Computed values

When 3C-SiC (F-43m) containing 1.5×10²¹ cm⁻³ of substitutional O_Si (3.12% of the Si sublattice) (periodic doping, neutral dopants in a C2v configuration, cell held at the pristine r2SCAN size and shape, no spin-orbit interaction) is calculated with TASK on r2SCAN geometries (remark: not checked against measurements; one dopant per cell can't show mixed charge states), the no. of free carriers per dopant (host conduction or valence band) is 0.00.
We ran r2SCAN+rVV10 on the etch step (*Ge)GeBr3 + Br2(g) → *GeBr + GeBr4(g) (Br2 breaking the last Ge-Ge back bond; once the site has reacted with 2 HBr) on H-terminated Ge(111) with one H per top-layer Ge atom (cell area 1.25 nm²) and found that its zero-point correction to the adsorption energy before reaction is 0.01 eV and its ZPE(separated products) − ZPE(separated reactants) is 0.01 eV.
We ran r2SCAN+rVV10 on hydroxylated α-Al2O3(1-102), with 4.1 terminal OH and 4.1 bridging OH per nm², after adsorbing 6.6 HCl per nm² (cell area 1.22 nm²) (remark: a rebuilt layer, which a real surface needn't reach; the starting surface has a lower form) and found that its pre-modification mean Bader charge of surface Al that becomes bonded to 1 added Cl is 2.59 e, its mean net atomic charge (Bader) after modification, surface Al with 1 added Cl neighbors is 2.58 e, its mean Al–O back-bond length before modification, for back bonds that stay intact, surface Al bonded to 1 of the added Cl is 1.889 Å and its mean bond distance from surface Al carrying 1 added Cl to its back-bonded O neighbors, intact bonds, after modification is 1.923 Å.
We ran ωB97M-V/SMD//B3LYP-D4 on the aqueous cleavage of the Ga-O bond of Ga(OH)2(H2O)-OSi(OH)3 (a cluster model of a silicate of Ga) by HF2⁻ (3 further explicit waters, etchant at 1 mol/L, a path on which the metal first binds the new group) (remark: this method missed its lab check; includes the metal's uptake of water; the metal may hold too few waters; forms with a further bridge, which can be much lower, were left out) and found that its G(reactant complex) − G(separated reactants) at 25 °C is -19.8 kJ/mol and its ΔG(TS3, H transfer) vs. separated reactants at 25 °C is -15.1 kJ/mol.
When a substitutional sulfur impurity at the oxygen site next to a substitutional tin impurity at the silicon site in quartz (silicon(IV) oxide) (P3₂21) (net magnetization 0 μB (q = +2), 1 μB (q = +1), metastable geometry for q = +2) is calculated with HISS (remark: it has rearranged away from the named sites; one charge is never the lowest (negative U); a lower electronic state was found; one vibration describes it poorly; the carrier changes its orbital on the way; such barriers missed their lab check, and real ones can be far lower), the electron capture barrier from Marcus theory (initial charge state +2) is 1.55 eV, the hole capture barrier Eb (classical, CCD, initial charge state q = +1) is 1.16 eV and the nonradiative hole capture barrier in the Marcus approximation, charge state +1 before capture is 0.40 eV.
We ran DFT-PBEsol on the band of the C-C stretch of C bonded to three C and Ru (mixed with the antisymmetric deformation of CH3 bonded to C; one mode per cell) at the reacting site after the step Ru(dmbd)(CO)3 → Ru(dmbd)(CO)2* + CO* (dmbd = 2,3-dimethylbutadiene) on clean W(110) (simulation cell of 1.1 nm²) (remark: the product may have lower forms) and found that its mean internuclear distance r of the bonds taking part in the stretch is 1.436 Å.
When a C atom (bonded to 3 H and Pt; C-Pt 2.03 Å; one of 2 alike) of intact adsorbed Pt(MeCp)Me3 on pristine (0001) facet of β-phase Si₃N₄ (coverage = 0.67/nm2) is calculated with r2SCAN+rVV10 (remark: the surface is metastable, as it has a lower form; partly dissociated, with a bond stretched by over 18%; at best metastable, as a reacted form is lower), the length of the shortest carbon–hydrogen bond is 1.08 Å, the C-H bond length (max) is 1.09 Å and the height along the surface normal, measured from the adsorbate-free slab's topmost heavy atom is 1.8 Å.
We ran harmonic transition-state theory on rev-vdW-DF2 on B–H bond scission of BH* to B* + H* over Rh(100) (remark: this method missed its lab check on barriers; the saddle is mainly another motion than the bond's breaking) and found that its log10 of the rate constant of the forward reaction in s⁻¹ at 200 °C is 12.8, its log10 of the rate constant of the forward reaction in s⁻¹ at 300 °C is 12.8, its log10 of the rate constant of the forward reaction in s⁻¹ at 400 °C is 12.8 and its 300 °C reverse rate constant per site at unit coverages, log10(k/s⁻¹) is 9.8.
We ran HSE06-D3(BJ)//r2SCAN+rVV10 on the reaction O-H* + Ta(NMe2)5 → O-Ta(NMe2)4* + HNMe2 (first ligand exchange) on monoclinic HfO₂(001) ALD starting surface with 7.6 bridging hydroxyls (OH) per nm² (surface supercell of 1.06 nm²) (remark: not checked against measurements) and found that its binding energy before reaction (negative if bound) is -1.39 eV, its reaction energy ΔE, separated reactants → separated products is -1.23 eV, its reaction energy at the most stable site found, from separated reactants to separated products is -1.95 eV, its reaction energy to the adsorbed product state, referenced to the separated reactants, before desorption is -1.36 eV and its desorption energy E_des (gaseous product) is 0.13 eV.
When a substitutional chlorine impurity at the carbon site next to a substitutional vanadium impurity at the silicon site in 4H-carborundum (P6₃mc) (4H polytype, charge 0, spin 1, on the quasi-cubic site of C and the quasi-cubic site of Si, about Cs symmetry, nucleus: Cl with 2 Si at 2.23 to 2.24 Å and 1 V at 2.35 Å, part of the defect, 2.35 Å from the atom with the most spin) is calculated with DD-PBE0 on HSE06 geometries (remark: the isotropic part lacks core polarization), the isotropic hyperfine parameter A_iso of chlorine-35 is -1.86 MHz and the anisotropic ³⁵Cl hyperfine parameter b (A∥ = a + 2b) is -0.97 MHz.
We ran DFT-HSE06 on a substitutional silicon impurity at the nitrogen site in Al₇BN₈ (Cm) (ordered alloy, substitution at a 2a site surrounded by 1 boron and 3 aluminum atoms, on average 1.83 Å away) (remark: the host's gap may be too narrow; not checked against measurements) and found that its charge-state transition level (+3/0) referenced to the VBM is 2.54 eV, its charge-state transition level (+3/0) under the CBM is 2.50 eV, its charge-state transition level (0/-1) referenced to the VBM is 3.07 eV and its charge-state transition level (0/-1) under the CBM is 1.98 eV.
When a substitutional niobium impurity at the zirconium site next to a fluorine interstitial in monoclinic zirconium(IV) oxide (charge -2, spin 1, about C1 symmetry, nucleus: F with 3 Zr at 2.20 to 2.40 Å and 5 O at 2.30 to 2.53 Å, part of the defect, 3.28 Å from the atom with the most spin) is calculated with DD-PBE0 on HSE06 geometries, the isotropic ¹⁹F hyperfine coupling constant is 1.86 MHz, the ¹⁹F axial hyperfine parameter (A∥ − a_iso)/2 is 2.73 MHz and the ∫(ρ↑ − ρ↓) dV over the atom's Voronoi cell is 0.007 electrons.